First-principles data

gas-phase reaction Al(C2H5)2(CH3) → Al(C2H5)(CH2)(CH3) + CH3
functional: a collision-limit estimate on CCSD(T)//PBE0-D3(BJ) with Lindemann falloff
remark: not checked against measurements
log10(k_max / s⁻¹) at 300 °C in 100 Pa N2, with k_max an upper bound on the rate constant: -11.6

the gas-phase reaction AlH2(CH3CH(CH3)O) → AlH(CH3CH(CH3)O) + H
functional: a collision-limit estimate on ωB97M(2)//PBE0-D3(BJ) with Lindemann falloff
remark: not checked against measurements
log10(k_max / s⁻¹) at 300 °C in 100 Pa N2, with k_max an upper bound on the rate constant: -15.7

gas-phase reaction Al(C2H5)2(MeCp) → Al(C2H5)2 + MeCp
functional: a collision-limit estimate on CCSD(T)//PBE0-D3(BJ) with Lindemann falloff
remark: not checked against measurements
log10(k_max / s⁻¹) at 300 °C in 100 Pa N2, with k_max an upper bound on the rate constant: -9.6

gas-phase reaction W((CH3)3CN)2(N(CH3)2)2 → W((CH3)3CN)2(N(CH3)2) + N(CH3)2
functional: a collision-limit estimate on PBE0-D3(BJ) with Lindemann falloff
remark: not checked against measurements
log10(k_max / s⁻¹) at 300 °C in 100 Pa N2, with k_max an upper bound on the rate constant: -10.9

gas-phase reaction AlH2(iPr-amd) → AlH2(CH3CH(CH3)NC(CH3)NCHCH3) + CH3, iPr-amd: N,N'-diisopropylacetamidinate
functional: a collision-limit estimate on ωB97M-V//PBE0-D3(BJ) with Lindemann falloff
remark: not checked against measurements; a structure keeps a stray imaginary mode
log10(k_max / s⁻¹) at 300 °C in 100 Pa N2, with k_max an upper bound on the rate constant: -10.1

gas-phase reaction cyclo[CH2CHCHCH2CHCHCHCH] → cyclo[CH2CHCHCHCHCHCHCH] + H
functional: a collision-limit estimate on PBE0-D3(BJ) with Lindemann falloff
remark: not checked against measurements
log10(k_max / s⁻¹) at 300 °C in 100 Pa N2, with k_max an upper bound on the rate constant: -9.3

the gas-phase reaction MoHCp(CO)3 → MoH(CO)3 + Cp
functional: a collision-limit estimate on PBE0-D3(BJ) with Lindemann falloff
remark: not checked against measurements
log10(k_max / s⁻¹) at 300 °C in 100 Pa N2, with k_max an upper bound on the rate constant: -23.3

gas-phase reaction CH3NCCH2 → CH2CN + CH3
functional: a collision-limit estimate on PBE0-D3(BJ) with Lindemann falloff
remark: not checked against measurements
log10(k_max / s⁻¹) at 300 °C in 100 Pa N2, with k_max an upper bound on the rate constant: -4.4

gas-phase reaction SiI3OCH3 → SiI2OCH3 + I
functional: a collision-limit estimate on r2SCAN-D4//PBE0-D3(BJ) with Lindemann falloff
remark: not checked against measurements
log10(k_max / s⁻¹) at 300 °C in 100 Pa N2, with k_max an upper bound on the rate constant: -7.9

gas-phase reaction TiBr4 → TiBr3 + Br
functional: a collision-limit estimate on r2SCAN-D4//PBE0-D3(BJ) with Lindemann falloff
remark: not checked against measurements
log10(k_max / s⁻¹) at 300 °C in 100 Pa N2, with k_max an upper bound on the rate constant: -14.4

the gas-phase reaction SiI3N(CH3)2 → SiI2N(CH3)2 + I
functional: a collision-limit estimate on ωB97M-V//PBE0-D3(BJ) with Lindemann falloff
remark: not checked against measurements
log10(k_max / s⁻¹) at 300 °C in 100 Pa N2, with k_max an upper bound on the rate constant: -8.0

gas-phase reaction MoOBr2 → MoOBr + Br
functional: a collision-limit estimate on PBE0-D3(BJ) with Lindemann falloff
remark: not checked against measurements
log10(k_max / s⁻¹) at 300 °C in 100 Pa N2, with k_max an upper bound on the rate constant: -20.1

gas-phase reaction ZnI2 → ZnI + I
functional: a collision-limit estimate on ωB97M(2)//PBE0-D3(BJ) with Lindemann falloff
remark: not checked against measurements
log10(k_max / s⁻¹) at 300 °C in 100 Pa N2, with k_max an upper bound on the rate constant: -17.3

gas-phase reaction Al(Me-amd)Cl2 → Al(CH3NC(CH3)NCH2)Cl2 + H, Me-amd: N,N'-dimethylacetamidinate
functional: a collision-limit estimate on CCSD(T)//PBE0-D3(BJ) with Lindemann falloff
remark: not checked against measurements
log10(k_max / s⁻¹) at 300 °C in 100 Pa N2, with k_max an upper bound on the rate constant: -17.7

the gas-phase reaction cyclo[CH2CH2CH2CHCH] → cyclo[CH2CH2CHCHCH] + H
functional: a collision-limit estimate on ωB97M-V//PBE0-D3(BJ) with Lindemann falloff
remark: not checked against measurements
log10(k_max / s⁻¹) at 300 °C in 100 Pa N2, with k_max an upper bound on the rate constant: -15.1

gas-phase reaction Ir(acac)(cod) → Ir(CH3)(cod) + CH3C(O)CHCO, acac: acetylacetonate, cod: 1,5-cyclooctadiene
functional: transition-state theory on ωB97M(2)//PBE0-D3(BJ) with Lindemann falloff
remark: the same calculation in ωB97M-V missed its lab check on main-group rates; the saddle lies below the separated products; a bond opens before this saddle, over an unknown barrier
log10(k_max / s⁻¹) at 300 °C in 100 Pa N2, with k_max an upper bound on the rate constant: -7.9

gas-phase reaction NbI3 → NbI2 + I
functional: a collision-limit estimate on PBE0-D3(BJ) with Lindemann falloff
remark: not checked against measurements
log10(k_max / s⁻¹) at 300 °C in 100 Pa N2, with k_max an upper bound on the rate constant: -12.5

gas-phase reaction PtCl2 → PtCl + Cl
functional: a collision-limit estimate on ωB97M(2)//PBE0-D3(BJ) with Lindemann falloff
remark: not checked against measurements; spin-orbit coupling is treated only roughly; the program warned about an electronic state
log10(k_max / s⁻¹) at 300 °C in 100 Pa N2, with k_max an upper bound on the rate constant: -19.6

gas-phase reaction CH3C(CH3)2CH3 → CH3C(CH2)(CH3)CH3 + H
functional: a collision-limit estimate on r2SCAN-D4//PBE0-D3(BJ) with Lindemann falloff
remark: not checked against measurements
log10(k_max / s⁻¹) at 300 °C in 100 Pa N2, with k_max an upper bound on the rate constant: -18.6

gas-phase reaction ZnBr2 → ZnBr + Br
functional: a collision-limit estimate on PBE0-D3(BJ) with Lindemann falloff
remark: not checked against measurements
log10(k_max / s⁻¹) at 300 °C in 100 Pa N2, with k_max an upper bound on the rate constant: -22.0

gas-phase reaction Al(acac)I2 → Al(acac)I + I, acac: acetylacetonate
functional: a collision-limit estimate on ωB97M-V//PBE0-D3(BJ) with Lindemann falloff
remark: not checked against measurements
log10(k_max / s⁻¹) at 300 °C in 100 Pa N2, with k_max an upper bound on the rate constant: -16.0

the gas-phase reaction CH3C(O)NCH2 → CH2NCO + CH3
functional: a collision-limit estimate on CCSD(T)//PBE0-D3(BJ) with Lindemann falloff
remark: not checked against measurements
log10(k_max / s⁻¹) at 300 °C in 100 Pa N2, with k_max an upper bound on the rate constant: -8.6

gas-phase reaction RuOF3 → RuOF2 + F
functional: a collision-limit estimate on r2SCAN-D4//PBE0-D3(BJ) with Lindemann falloff
remark: not checked against measurements; a ground state's spin is unsure
log10(k_max / s⁻¹) at 300 °C in 100 Pa N2, with k_max an upper bound on the rate constant: -15.1

the gas-phase reaction RuCl4 → RuCl3 + Cl
functional: a collision-limit estimate on ωB97M-V//PBE0-D3(BJ) with Lindemann falloff
remark: not checked against measurements; a ground state's spin is unsure; the products need a change of spin
log10(k_max / s⁻¹) at 300 °C in 100 Pa N2, with k_max an upper bound on the rate constant: -6.2

gas-phase reaction CH3C(CH3)NC(CH3)O → CH3C(CH3)N + CH3CO
functional: a collision-limit estimate on ωB97M(2)//PBE0-D3(BJ) with Lindemann falloff
remark: not checked against measurements
log10(k_max / s⁻¹) at 300 °C in 100 Pa N2, with k_max an upper bound on the rate constant: -10.0

gas-phase reaction CH3CHCCCH2 → CH2CCCH + CH3
functional: a collision-limit estimate on PBE0-D3(BJ) with Lindemann falloff
remark: not checked against measurements
log10(k_max / s⁻¹) at 300 °C in 100 Pa N2, with k_max an upper bound on the rate constant: -13.0

the gas-phase reaction Al(CH3)I2 → AlI2 + CH3
functional: a collision-limit estimate on PBE0-D3(BJ) with Lindemann falloff
remark: not checked against measurements
log10(k_max / s⁻¹) at 300 °C in 100 Pa N2, with k_max an upper bound on the rate constant: -11.6

gas-phase reaction MoO2Cl → MoO2 + Cl
functional: a collision-limit estimate on PBE0-D3(BJ) with Lindemann falloff
remark: not checked against measurements
log10(k_max / s⁻¹) at 300 °C in 100 Pa N2, with k_max an upper bound on the rate constant: -26.7

gas-phase reaction Al(CH2CHCH2)(C2H5)2 → AlH(CH2CHCH2)(C2H5) + C2H4
functional: transition-state theory on PBE0-D3(BJ) with Lindemann falloff
remark: the same calculation in ωB97M-V missed its lab check on main-group rates; a bond opens before this saddle, over an unknown barrier
log10(k_max / s⁻¹) at 300 °C in 100 Pa N2, with k_max an upper bound on the rate constant: 0.5

the gas-phase reaction Ni(acac)2 → Ni(acac) + acac, acac: acetylacetonate
functional: a collision-limit estimate on r2SCAN-D4//PBE0-D3(BJ) with Lindemann falloff
remark: not checked against measurements; the program warned about an electronic state; a ground state's spin is unsure
log10(k_max / s⁻¹) at 300 °C in 100 Pa N2, with k_max an upper bound on the rate constant: -14.2

the gas-phase reaction Cu(acac)2 → Cu(acac)(CH3) + CH3C(O)CHCO, acac: acetylacetonate
functional: transition-state theory on r2SCAN-D4//PBE0-D3(BJ) with Lindemann falloff
remark: the same calculation in ωB97M-V missed its lab check on main-group rates; the saddle lies below the separated products; a bond opens before this saddle, over an unknown barrier
log10(k_max / s⁻¹) at 300 °C in 100 Pa N2, with k_max an upper bound on the rate constant: -4.2

gas-phase reaction Al(CH3)ClI → Al(CH3)I + Cl
functional: a collision-limit estimate on PBE0-D3(BJ) with Lindemann falloff
remark: not checked against measurements
log10(k_max / s⁻¹) at 300 °C in 100 Pa N2, with k_max an upper bound on the rate constant: -27.1